First-principles data

According to r²SCAN, SrIr2GeSi (P4/nmm) has an average QTAIM charge of Sr of 1.40 e, an average QTAIM charge of Ir of -1.34 e, an average QTAIM charge of Ge of 0.34 e and an average QTAIM charge of Si of 0.94 e.

According to r²SCAN, Zr4NiSn (P4/mcc) has an average QTAIM charge of Zr of 0.81 e, an average QTAIM charge of Ni of -1.84 e and an average QTAIM charge of Sn of -1.42 e.

According to r²SCAN, Ca8Ir2Zn (Cm) has an average QTAIM charge of Ca of 1.14 e, an average QTAIM charge of Ir of -3.42 e and an average QTAIM charge of Zn of -2.24 e.

At the r²SCAN+U level, NaMn2CrF8 (Cmmm) shows an average QTAIM charge of Na of 0.91 e, an average QTAIM charge of Mn of 1.67 e, an average QTAIM charge of Cr of 2.06 e and an average QTAIM charge of F of -0.79 e.

At the r²SCAN level, K2TeO2F4 (I4/m) shows an average QTAIM charge of K of 0.90 e, an average QTAIM charge of Te of 3.52 e, an average QTAIM charge of O of -1.18 e and an average QTAIM charge of F of -0.74 e.

At the r²SCAN+rVV10 level, Cs2MgBr4 (I4/mmm) shows an average QTAIM charge of Cs of 0.85 e, an average QTAIM charge of Mg of 1.72 e and an average QTAIM charge of Br of -0.85 e.

At the r²SCAN level, HfZrTiNi2Pd2As4 (Pm) shows an average QTAIM charge of Hf of 1.66 e, an average QTAIM charge of Zr of 1.71 e, an average QTAIM charge of Ti of 1.43 e, an average QTAIM charge of Ni of -0.17 e, an average QTAIM charge of Pd of -0.45 e and an average QTAIM charge of As of -0.89 e.

At the r²SCAN+rVV10 level, C10H22O2Sn (P-1) shows an average QTAIM charge of Sn of 1.42 e, an average QTAIM charge of H of 0.00 e, an average QTAIM charge of C of 0.11 e and an average QTAIM charge of O of -1.23 e.

At the r²SCAN level, Ca3Ni7Cu2 (R-3m) shows an average QTAIM charge of Ca of 1.29 e, an average QTAIM charge of Ni of -0.49 e and an average QTAIM charge of Cu of -0.22 e.

At the r²SCAN level, MgZr2Pd3 (P-3m1) shows an average QTAIM charge of Mg of 1.57 e, an average QTAIM charge of Zr of 1.62 e and an average QTAIM charge of Pd of -1.60 e.

According to r²SCAN, ZrPdAu2 (Pmmn) has an average QTAIM charge of Zr of 1.87 e, an average QTAIM charge of Pd of -0.49 e and an average QTAIM charge of Au of -0.69 e.

According to r²SCAN, YCu2Ge (Cmcm) has an average QTAIM charge of Y of 1.69 e, an average QTAIM charge of Cu of -0.44 e and an average QTAIM charge of Ge of -0.81 e.

At the r²SCAN level, LiSr3In2 (P-3m1) shows an average QTAIM charge of Li of 0.82 e, an average QTAIM charge of Sr of 1.23 e and an average QTAIM charge of In of -2.25 e.

According to r²SCAN, MgZr5Ni6 (Immm) has an average QTAIM charge of Mg of 1.50 e, an average QTAIM charge of Zr of 1.42 e and an average QTAIM charge of Ni of -1.43 e.

At the r²SCAN level, AgGa5Bi (P4/mmm) shows an average QTAIM charge of Ag of -0.24 e, an average QTAIM charge of Ga of 0.04 e and an average QTAIM charge of Bi of 0.06 e.

According to r²SCAN, CrRuRh4 (C2/m) has an average QTAIM charge of Cr of 1.00 e, an average QTAIM charge of Ru of 0.05 e and an average QTAIM charge of Rh of -0.26 e.